crystal, space group, method, result
C8H10ClNO3, "P-1, triclinic", r²SCAN+rVV10, mean Bader charge (C) 0.33 e; mean Bader charge (H) 0.32 e; mean Bader charge (O) -1.23 e; mean Bader charge (N) -1.37 e; mean Bader charge (Cl) -0.76 e
Ba-Zn-Ga compound BaZn3Ga4, "P4/mmm, tetragonal", r²SCAN, mean Bader charge (Ba) 1.20 e; mean Bader charge (Zn) -0.26 e; mean Bader charge (Ga) -0.11 e
AgS3Br, "P-1, triclinic", r²SCAN+rVV10, mean Bader charge (Ag) 0.44 e; mean Bader charge (S) 0.00 e; mean Bader charge (Br) -0.43 e
radium thorium oxide (Ra2ThO4), "Pbam, orthorhombic", r²SCAN, mean Bader charge (Ra) 1.56 e; mean Bader charge (Th) 2.66 e; mean Bader charge (O) -1.45 e